Computed values

r²SCAN molecular dynamics predicts that the recoil ejection of Zn from the surface of bare wurtzite ZnO(10-10) (kick along the outward normal to the Zn atom, which has 3 Zn-O bonds to the surface and lies 0.34 Å below the highest atom, 1.34 nm² cell at 0 K, one trajectory after a recoil of 9.847 eV) has an outward z-displacement of Zn at time 110.18 fs of 3.53 angstrom and an outward z-displacement of Zn at time 146.18 fs of 4.01 angstrom.